LiZnSn2 in P-3m1 by DFT (PBEsol) => electronic DOS in a window of about ±0.2 eV centered on the Fermi energy 0.353 states/eV per atom, average band velocity magnitude at EF 8.825 10⁵ m/s
HgAg3 in Pm-3m by PET-OMAD-S (machine-learned potential) => speed of sound (longitudinal, polycrystalline) 3.559 km s⁻¹, transverse acoustic velocity vT in polycrystalline form 1.671 km s⁻¹, θD^el 215.7 K
AuAlTeSe in Pmm2 by PBE+D3(BJ) (remark: without LO-TO splitting) => highest optical phonon frequency at Γ 283 cm-1
CdI2-type nickel ditelluride by rev-vdW-DF2 => electronic DOS in a window of about ±0.2 eV centered on the Fermi energy 0.558 states/eV per atom
Cs2NaBiI6 in P4/mmm, P4/mmm order with 33% unlike pairs by DFT (r2SCAN) => calculated band gap Eg 0.25 eV
L11 PtAg in R-3m by PW91 => electronic DOS in a window of about ±0.2 eV centered on the Fermi energy 0.399 states/eV per atom, average band velocity magnitude at EF 8.499 10⁵ m/s
GeIn2S2Te2 in Imm2 by MACE-MPA-0 (machine-learned potential) => heat of formation -0.20 eV/atom
TaNbC2 in R-3m, -3% biaxial strain in the (0001) plane by DFT (PBE) => (0001) out-of-plane strain 2.160 %